DFT results

Within r2SCAN+rVV10, one CO molecule in amorphous carbon hydrogenated to 36 at.% H (model composition C96H54) (static geometry at the minimum-energy site of one simulation cell, centre 2.08 Å from the closest atom of the guest-free glass, closest contact C···H = 2.25 Å) (remark: the glass is a bond-switching model; for the intact gas, which may also react with the glass) is found to have a highest harmonic frequency of the guest (host atoms fixed) of 2070 1/cm, a 2nd highest harmonic normal-mode frequency of the gas species with the glass network fixed of 260 1/cm, a rigid-host harmonic frequency ω of guest mode 3 (in descending order of frequency) of 220 1/cm, a 4th highest harmonic frequency from the guest-only partial Hessian of 200 1/cm, a 5th highest harmonic frequency from the guest-only partial Hessian of 160 1/cm and a 6th highest harmonic frequency from the guest-only partial Hessian of 70 1/cm.
A substitutional fluorine dopant in C [Fd-3m, #227] (net magnetization 2 μB (q = -1), 1 μB (q = -2)) was studied in DD-r2SCAN, where its (-1/-2) charge transition level above the VBM equals 5.30 eV and its (-1/-2) charge transition level below the CBM equals 0.28 eV.
An F atom (bonded to 3 W of the surface; one of 2 alike) of reacted SF6 (split into FS (on W) and 5 × F (on W)) on pristine tungsten (110) substrate (coverage = 0.88/nm2) was studied in r2SCAN ΔSCF on r2SCAN+rVV10 geometries (remark: not checked against measurements; other products may be lower), where its ΔBE(F 1s) vs. F bonded to S in SF6(g) (adsorbate-free surface work function Φ added) equals -5.33 eV, its initial-state contribution to the F 1s core-level shift relative to F bonded to S in gas-phase SF6, with the work function of the adsorbate-free surface added equals -0.93 eV and its electronic relaxation part of the work-function-corrected fluorine 1s XPS shift vs. F attached to S in SF6 vapour (Φ of the adsorbate-free surface added) equals -4.40 eV.
Within r2SCAN with semicore states, an In atom (bonded to 5 O at 2.08 to 2.22 Å) in amorphous oxide of In and Zn in the atomic ratio 1:5 (defect-free quenched configuration #1) (remark: such values missed their lab check, which had only other elements; a learned potential made the glass) is found to have a ¹¹⁵In quadrupole coupling C_Q (eQV_zz/h) of 318 MHz.
Within r2SCAN meta-GGA, a defect pair of carbon substituting for silicon and magnesium substituting for silicon in beta-N4Si3 (q = -2) (remark: such values missed their lab check) is found to have a Si 2p BE shift vs. defect-free bulk in the initial-state approximation (single atom 3.7 Å from the defect centre, higher-valued of 2 environments at this distance) of -0.49 eV, an initial-state Si 2p core-level binding energy shift relative to the pristine crystal for an atom 3.8 Å from the defect center of -0.50 eV and an initial-state Si 2p core-level binding energy shift relative to the pristine crystal for an atom 4.2 Å from the defect center of -0.36 eV.
Within r2SCAN meta-GGA, an O atom (bonded to 3 In and 1 Zn; 3.11 Å from the defect) at an O vacancy holding two H (charge +2; as one H on metal and a hydroxyl; the missing O was bonded to 2 In and 1 Zn; nearest metals In at 2.0 Å, In at 2.3 Å, Zn at 2.7 Å, Ga at 3.4 Å and Ga at 3.6 Å) in InGaZnO4 with an amorphous structure (remark: not checked against measurements; a learned potential made the glass; the structure isn't a minimum in HSE06; without the cell's charged background, about 0.2 eV higher per unit of positive charge; with the core hole its sign may differ) is found to have an O 1s BE shift (initial state only) vs. mean O BE of the defect-free film of 0.49 eV and an O 1s binding energy shift in the initial-state approximation, relative to the same atom without the defect of 0.09 eV.
Within transition-state theory on rev-vdW-DF2//r2SCAN+rVV10, the reaction Cl* + H* → HCl(g) (recombinative desorption) at neighbouring atoms of two dimers in one row (Ge-Cl and Ge-H) on otherwise clean germanium(001)-2×1 with one carbon atom bonded to the first atom as its dimer partner (slab model with a 2.56 nm² lateral cell) (remark: r2SCAN+rVV10 missed its lab check on barriers; its electronic state is in doubt) is found to have a log10(k/s⁻¹) at 300 °C of 1.5, a log10(k/s⁻¹) at 400 °C of 3.2 and a log10(k/s⁻¹) at 500 °C of 4.5.
Within ωB97M-V//ωB97X-D3(BJ), gaseous In(NMe2)2 (name: bis(dimethylamido)indium) (remark: not checked against measurements; spin-contaminated) is found to have a vertical ionization energy of 7.10 eV.
Within scalar-relativistic r2SCAN, an isolated neutral Cl–Hg atom pair (sign convention: + for a positive Hg end, state: lowest found) is found to have a dipole moment at R = 2.2 Å of 2.01 D.
CH3C(CH3)NCCH3* → CH3C(CH2)NCCH3* + H* on the Si-terminated CoSi2(111) surface was studied in harmonic transition-state theory on RPBE//rev-vdW-DF2, where its lg(k_fwd/s⁻¹) at 200 °C equals 3.8, its lg(k_fwd/s⁻¹) at 300 °C equals 5.3, its lg(k_fwd/s⁻¹) at 400 °C equals 6.4 and its log10(k_rev/s⁻¹) at 300 °C, per site at unit coverages equals 4.1.
B2CLaPt2 [I4/mmm, #139] (r²SCAN geometry) was studied in LAK, where its average carrier speed at the Fermi level equals 6.38 ×10⁵ m/s.
the Br⁻ + MgCl⁺ ion-pair channel of gas-phase MgClBr under electron impact was studied in PBE0-D3(BJ)//ωB97X-D3(BJ) (remark: not checked against measurements), where its thermochemical reaction threshold ΔE(0 K) equals 8.57 eV.